{"compound": "rocksalt TaC", "method": "BLYP", "bulk modulus [GPa]": 300, "observed": "bulk modulus = 330 GPa (298 K, isothermal)"}
{"compound": "InAlSSe", "space_group": "No. 6", "method": "MACE-MPA-0+D3(BJ) (machine-learned potential)", "bulk modulus [GPa]": 32}
{"compound": "Ni3Al5", "space_group": "P4/mmm", "method": "GGA-PBEsol", "bulk modulus [GPa]": 142}
{"compound": "SrZrO2", "space_group": "No. 160", "method": "GGA-PBEsol", "bulk modulus [GPa]": 75}
{"compound": "SnSiO4", "space_group": "No. 109", "method": "MACE-MPA-0+D3(BJ) (machine-learned potential)", "bulk modulus [GPa]": 219}
{"compound": "B4As3N", "space_group": "No. 215", "method": "PET-OMAD-S+D3(BJ) (machine-learned potential)", "bulk modulus [GPa]": 180}
{"compound": "Ba3Zn3AsPTeO14", "space_group": "No. 143", "method": "MACE-MPA-0 (machine-learned potential)", "bulk modulus [GPa]": 75}
{"compound": "WGeSi", "space_group": "I4mm", "method": "PET-OMat-S (machine-learned potential)", "bulk modulus [GPa]": 188}
{"compound": "GeSb2Se2Te2", "space_group": "No. 166", "method": "GGA-PBEsol", "bulk modulus [GPa]": 57}
{"compound": "MgCd2Zn3S3Se3", "space_group": "P31m", "method": "PET-OMAD-S (machine-learned potential)", "bulk modulus [GPa]": 59}
{"compound": "SiGe3", "space_group": "No. 115", "method": "PET-OMAD-S (machine-learned potential)", "bulk modulus [GPa]": 70}
{"compound": "Cu2ZrWO6", "space_group": "No. 148", "method": "PET-OMAD-S (machine-learned potential)", "bulk modulus [GPa]": 208}